Computed values

the gas-phase ligand exchange HfH2I2 + SiH4 → HfH3I + SiH3I
functional: collision-limit rate theory on PW6B95-D3(BJ)//ωB97X-D3(BJ)
remark: not checked against measurements; no saddle was found, and the real rate may be far lower; a second search found a slower path, over a saddle
upper bound on log10 k_HPL at 100 °C (k in cm³/molecule/s): -27.0
upper bound on log10 k_HPL at 200 °C (k in cm³/molecule/s): -23.0
upper bound on log10 k_HPL at 300 °C (k in cm³/molecule/s): -20.5
upper bound on log10 k_HPL at 400 °C (k in cm³/molecule/s): -18.6